Calculated properties

Task: estimate the LAK on r2SCAN geometries result for an O atom (bonded to 2 In, 1 Ga and 1 Zn; 2.79 Å from the defect) at an O vacancy holding two H (charge +2; as one H on metal and a hydroxyl; the missing O was bonded to 2 In and 2 Zn; nearest metals Zn at 1.7 Å, Zn at 1.9 Å, In at 2.9 Å, In at 3.4 Å and Ga at 3.5 Å) in amorphous InGaZnO4 (cooled at 270 K/ps) (remark: such values missed their lab check; a learned potential made the glass; includes a lasting rearrangement of the glass).
Answer: ¹⁷O C_Q 1.92 MHz